Computed values

| Formula | Symmetry | Case | Theory | Remark | Result |
|---|---|---|---|---|---|
| Σ5 (430)/(100)[001] asymmetric tilt grain boundary in fcc Rh | - | - | DFT-r2SCAN | - | shortest Rh–Rh interatomic distance 2.42 angstrom |
| ordered Hf0.5Zr0.5O2 | Pc | Hf vacancy defect, polar orthorhombic phase, Hf and Zr in alternate (001) planes, charge -3, spin 1/2, about C1 symmetry, nucleus: Zr with 7 O at 2.03 to 2.31 Å, 4.14 Å from the atom with the most spin | DFT-HSE06 | this charge is never the stable one; the isotropic part is numerically unsure by about 3 MHz; the isotropic part lacks core polarization | a_iso(⁹¹Zr) -15.9 MHz |
| polar orthorhombic (Pca21) ZrO2 with Al on 6.25% of the cation sites and compensating vacancies on 1.56% of the O sites | - | stress-free, one quasi-random Zr30Al2O63 cell, single domain, axis 1 the long one and 3 along the polarization as counted from fluorite | r²SCAN+rVV10 | not checked against measurements | second-order elastic constant C11 319 GPa; second-order elastic constant C22 381 GPa; second-order elastic constant C33 391 GPa; second-order elastic constant C23 131 GPa; second-order elastic constant C13 100 GPa; second-order elastic constant C12 127 GPa |
| InGaZnO4 in a low-density amorphous state at 4.75 g/cm³ | - | In atom (with a share of the trapped electrons; neighbours O at 2.15, 2.25, 2.50 and 2.52 Å; nearest metal Zn at 2.70 Å; 2.47 Å from the defect) at an O vacancy holding one H (charge -1; as H on metal; the missing O was bonded to 1 In, 1 Ga and 1 Zn; nearest metals Zn at 1.6 Å, Ga at 2.0 Å, In at 2.5 Å, Ga at 3.2 Å and Zn at 3.7 Å) | DFT-r2SCAN | not checked against measurements; a learned potential made the glass; metals trap two of the electrons, and in HSE06 such forms are almost never as stable as charge +1; without the cell's charged background, about 0.2 eV higher per unit of positive charge; with the core hole its sign may differ | initial-state contribution to the In 1s binding energy shift from the average over In atoms in the defect-free film 0.11 eV; initial-state ΔBE(In 1s) vs. the same atom without the defect -0.42 eV |
| clean GaAs(111)A-2×2 | - | neutral Al atom on Ga's site, 1.66 nm² cell | RPBE//r²SCAN+rVV10 | r2SCAN+rVV10 missed its lab check | segregation energy from the fifth atomic layer to the top atomic layer (negative if favourable) 0.30 eV; segregation energy from the fifth to the third atomic layer (negative if favorable) -0.01 eV |
| α-cristobalite SiO2(101) slab terminated by single silanols at a coverage of 4.9 nm⁻² | - | reaction C3H9OSi* + H* → C3H10OSi at a full inhibitor layer of (dimethylamino)trimethylsilane (bound by SiMe3(NMe2) + H* → SiC3H9* + C2H7N; 2.5 per nm²), 1.63 nm² cell | transition-state theory on HSE06-D3(BJ)//r²SCAN+rVV10 | r2SCAN+rVV10 missed its lab check on layers' densities and losses; no saddle was found | log10(net TOF / s⁻¹) at 150 °C, without competing reactions -44.3; log10(net TOF / s⁻¹) at 250 °C, without competing reactions -32.3; log10(net TOF / s⁻¹) at 350 °C, without competing reactions -24.2; log10(net TOF / s⁻¹) at 450 °C, without competing reactions -18.4 |
| bare W(110) surface | - | reaction MoOCl4 → MoOCl3* + Cl* at a full inhibitor layer of butanethiol (bound by BuSH → C4H9* + S* + ½ H2; 2.7 per nm²), 1.48 nm² cell, gas at 10 Pa | transition-state theory on optB88-vdW//r²SCAN+rVV10 | not checked against measurements; an unconfirmed saddle; the inhibitors move aside, over an unknown barrier; with estimated vibrations | log10(net TOF / s⁻¹) at 250 °C, without competing reactions 4.2; log10(net TOF / s⁻¹) at 400 °C, without competing reactions 4.1; log10(net TOF / s⁻¹) at 550 °C, without competing reactions 3.6 |
| YPt2Si2 | I4/mmm | r2SCAN structure | r²SCAN + spin-orbit coupling + Boltzmann transport with a constant mean free path | not checked against measurements | transverse ordinary magnetoresistance Δρ/ρ0 (three-axis mean, B × mean free path = 100 T·nm) 0.70 %; transverse ordinary magnetoresistance Δρ/ρ0 (three-axis mean, B × mean free path = 1000 T·nm) 29 %; longitudinal orbital magnetoresistance Δρ/ρ at Bℓ = 100 T nm, averaged over three axes 0.22 %; longitudinal orbital magnetoresistance Δρ/ρ at Bℓ = 1000 T nm, averaged over three axes 9.2 % |
| the gas-phase reaction B(NH2)3 → B(NH2)2 + NH2 | - | - | a collision-limit estimate on ωB97M-V//PBE0-D3(BJ) | not checked against measurements | log10(k∞,max/s⁻¹) at 200 °C -40.4; log10(k∞,max/s⁻¹) at 300 °C -30.2; log10(k∞,max/s⁻¹) at 400 °C -23.0 |
| I-loss channel forming BBrI⁻ in DEA to gaseous BBrI2 | - | - | B2GP-PLYP-D3(BJ)//ωB97X-D3(BJ) | not checked against measurements | thermochemical reaction threshold ΔE(0 K) 1.72 eV |
| Gd_Hf–V_O pair at the 180° domain wall lying in the (010) plane of the polar o-phase (Pca2₁) of HfO2 | - | with the tetragonal pattern kept and the polar layers in register, charge +1, defect at (0, 0, 0) and (0.25, -0.25, -0.25) of the non-polar parent's cell, 3-fold O site, one defect per 53 Å² of wall | r²SCAN+rVV10 | the defect changes its form as the wall passes | shortest bond length of Gd in the energetically favoured domain 2.20 angstrom; QB(Gd), lower-energy domain 2.17 e |
| NH2 adsorbed on the (111) face of iridium with an existing adlayer of 1.2 EtCp/nm² | - | 1.61 nm² cell | optB88-vdW//rev-vdW-DF2 | the same calculation in rev-vdW-DF2 missed its lab check on clean surfaces; the clean surface's cell may differ in width | coverage-induced change in adsorption energy from the clean surface (positive if weaker) 0.20 eV |
| an O vacancy with added Se near the interface of amorphous SiO2 on amorphous InGaZnO4 (model 2) | - | 0.5 Å into the amorphous InGaZnO4 from interface 1 | DFT-HSE06 | one site in one model | net spin magnetic moment in charge state 0 0.00 μB; shortest interatomic distance from the Se atom to a bonded neighbour, Si, charge state 0 2.325 angstrom; net atomic charge on the Se atom from IAO population analysis, charge state 0 -0.67 e |
| Ga2O3 in the amorphous state | - | Ga atom (neighbours O at 1.92, 1.97, 1.97, 1.99 and 2.05 Å; H at 1.72 Å; nearest metal Ga at 2.69 Å; 1.72 Å from the defect) at interstitial H (charge -1; as H on metal; nearest metals Ga at 1.7 Å, Ga at 1.8 Å, Ga at 2.6 Å, Ga at 3.2 Å and Ga at 3.4 Å) | HSE06 on r²SCAN geometries | such values missed their lab check; a learned potential made the glass; usually not the lowest form at this charge | ⁷¹Ga NMR quadrupolar coupling parameter C_Q 6.7 MHz; asymmetry parameter η of the electric field gradient tensor 0.72 |
| gaseous CrO2I2 | - | name: diiododioxochromium | ωB97M-V//ωB97X-D3(BJ) | not checked against measurements; unsure, as CCSD(T) disagrees; the double hybrid and the other functionals disagree; probably a little low, as the bonds to iodine come out too short | vertical first electron affinity 3.88 eV; vertical detachment energy of the anion 4.55 eV |
| pyridine adsorbed on β-Si3N4(0001) with 6.0 NH2 and 6.0 NH per nm² | - | coverage 0.67 per nm², intact | RPBE-D3//r²SCAN+rVV10 | not checked against measurements | adsorption energy, negative when adsorption is favourable -0.43 eV |
| gas-phase protolysis Si(CH3)3(N(CH3)2) + CH3OH → Si(CH3)2(N(CH3)2)(OCH3) + CH4 | - | - | transition-state theory with Eckart tunneling on PBE0-D3(BJ)//ωB97X-D3(BJ) | the same calculation in ωB97M-V missed its lab check on rates | log10 k at 100 °C (high-pressure limit, k in cm³ molecule⁻¹ s⁻¹) -39.3; log10 k at 200 °C (high-pressure limit, k in cm³ molecule⁻¹ s⁻¹) -34.3; log10 k at 300 °C (high-pressure limit, k in cm³ molecule⁻¹ s⁻¹) -30.9; log10 k at 400 °C (high-pressure limit, k in cm³ molecule⁻¹ s⁻¹) -28.5 |
| 2×1-reconstructed Si(001) with all other surface sites terminated by H | - | reaction SiF4(g) → SiF3* + F* (dissociative adsorption) at the two atoms of one dimer (bare Si and bare Si), 2.36 nm² cell | HSE06-D3(BJ)//r²SCAN+rVV10 | not checked against measurements | E(pre-reaction complex) − E(surface) − E(gas-phase reactant) -0.31 eV; product energy relative to the isolated reactants -2.04 eV |
| gas-phase reaction MoF4 + H2 → MoHF3 + HF | - | - | r²SCAN-D4//PBE0-D3(BJ) | not checked against measurements; oxidative addition wasn't searched | single-step enthalpy of the transition state relative to separated reactants at 298 K 112.7 kJ/mol |
| amorphous Al2O3 surface bearing 7.2 OH groups per nm² | - | reaction [C6H6N]* + MoOCl4 → Cl* + [C6H6N]MoOCl3 at a full inhibitor layer of aniline (bound by aniline + OH* → C6H6N* + H2O; 4.5 per nm²), 1.11 nm² cell, gas at 10 Pa | transition-state theory on optB88-vdW//r²SCAN+rVV10 | not checked against measurements; a higher saddle may lie on the way; from a constrained structure, not a true saddle; in the adsorbed product the ligand only bridges to the surface; one patch of a glass that a learned potential made; the adsorbed precursor is ionized, so this holds only at about one per cell; the constraint may raise the top; the slab has a lower form; with estimated vibrations | log10(net TOF / s⁻¹) at 250 °C, without competing reactions -27.7; log10(net TOF / s⁻¹) at 400 °C, without competing reactions -21.6; log10(net TOF / s⁻¹) at 550 °C, without competing reactions -17.8 |
| gaseous NiCl2(NCMe) | - | name: (acetonitrile)dichloronickel | ωB97M-V//ωB97X-D3(BJ) | - | multiplicity of the most stable spin state 3 |
| amorphous multicomponent oxide with In, Ga and Zn cations in a mole ratio of 1:1:4 | - | Zn atom (with a share of the trapped electrons; neighbours O at 1.98, 2.03 and 2.03 Å; nearest metal Zn at 2.52 Å; 1.76 Å from the defect) at an O vacancy (charge 0; the missing O was bonded to 4 Zn; nearest metals Zn at 1.5 Å, Zn at 1.8 Å, Zn at 1.9 Å, Zn at 3.2 Å and Zn at 3.3 Å) | HSE06 ΔSCF on r²SCAN geometries | not checked against measurements; a learned potential made the glass | core-electron binding energy shift ΔCEBE of Zn 2p from the Zn mean in the defect-free film -0.09 eV |
| gas-phase reaction [BH2(vinyl)]2 → 2 BH2(vinyl) | - | - | PBE0-D3(BJ) | not checked against measurements | ΔH_diss at 298 K 142.9 kJ/mol; ΔS of reaction at T = 298 K and p = 1 bar 184 J/(mol K) |
| fluorinated wurtzite ZnO(10-10), with 11.9 F per nm² | - | - | HSE06//r²SCAN+rVV10 | the surface is metastable, as it has a lower form; a thin slab's edges, which may be those of its other face | E_VBM − E_vac -8.88 eV; absolute CBM position (vacuum level at 0) -5.81 eV |
| polar orthorhombic (Pca21) HfO2 with Ca on 3.12% of the cation sites and compensating vacancies on 1.56% of the O sites | - | clamped to the polar phase's (001) plane at +3% biaxial strain, in its own lowest orientation, one quasi-random Hf31CaO63 cell | DFT (LDA) | not checked against measurements | shortest axis of the pseudocubic unit cell 4.884 angstrom; middle pseudocubic lattice parameter 5.130 angstrom; long-axis lattice parameter of the pseudocubic cell 5.341 angstrom |
| gas-phase dissociation ZnMeI⁺ → ZnI + CH3⁺ | - | - | ωB97M-V//ωB97X-D3(BJ) | not checked against measurements | energy change on dissociation at 0 K 3.55 eV |
| the gas-phase dissociative electron attachment e⁻ + HMe-amd → CH3NHCNCH3 + CH3⁻ | - | parent molecule: N,N'-dimethylacetamidine | ωB97M-V//ωB97X-D3(BJ) | not checked against measurements | thermochemical reaction threshold ΔE(0 K) 3.77 eV |
| hydroxylated monoclinic HfO2(-111) surface (2.3 terminal OH/nm², 2.3 bridging OH/nm²) | - | C atom (in C12H14Hf; bonded to 3 C and Hf; C-C 1.41 to 1.49 Å, C-Hf 2.61 Å) of the adsorbed product of the step O-H* + O-Hf(MeCp)2(OMe)* → (O)2Hf(MeCp)2* + MeOH (earlier: Hf(MeCp)2Me(OMe) binds at O-H and loses Me as CH4), coverage 0.76 per nm² | r²SCAN on r²SCAN+rVV10 geometries | the product may have lower forms | net Bader charge of the carbon atom in the ground state -0.20 e; Bader charge on C in the core-hole state, including the charge of the hole -1.23 e; extra electrons in the adsorbate's Bader volumes with the core hole relative to the ground state (overestimate of charge transfer) 0.18 |
| gaseous Sn(hmds)2 | - | name: bis(bis(trimethylsilyl)amido)tin | B2GP-PLYP-D3(BJ)//ωB97X-D3(BJ) | not checked against measurements | ionisation energy (vertical) 7.71 eV; adiabatic ionization energy 7.28 eV; vertical first electron affinity 0.57 eV; EA_ad 1.10 eV; vertical detachment energy of the anion 1.40 eV |
| (110) surface of NiF2 | - | reaction Ni* + 2 F* + Hhfac(g) → Ni vacancy + NiF(hfac)(g) + HF(g) at a top Ni atom (originally bonded to 5 F), 1.20 nm² cell | RPBE//r²SCAN+rVV10 | r2SCAN+rVV10 missed its lab check on which materials etch | energy change of the overall reaction per etched atom 2.20 eV |
| F_i at the Σ3 (111)[1-10] STGB in CsCl-type NiAl | - | 7.04 solute atoms per nm² | PBEsol + Landauer transport | the same calculation in r2SCAN missed its lab check on pure metals' clean boundaries; the solute changed the boundary's structure; may not be converged | ΔγGB (specific resistance change from the clean GB) 0.983 fΩ m²; specific resistance 1.66 fΩ m²; 1 − T̄ (T̄ = mean electron transmission probability) 64.3 %; conductance per area from the Landauer formula 0.3866 ×10¹⁵ S/m² |
| 4H-SiC | - | interstitial Si, 4H polytype, charge -1, spin 1/2, about C1 symmetry, nucleus: Si with 2 C at 1.79 to 1.85 Å and 3 Si at 2.04 to 2.48 Å, part of the defect and with the most spin | r²SCAN on HSE06 geometries | this charge is never the stable one; the isotropic part lacks core polarization | ²⁹Si Fermi contact term -226 MHz; b(²⁹Si) (A∥ = a + 2b) -54.7 MHz |